First-principles data

Within r2SCAN+U, sodium manganese vanadium oxide (NaMnVO4) (Pnma) is found to have a modulus of rigidity of 36 GPa and a modulus of elasticity of 96 GPa.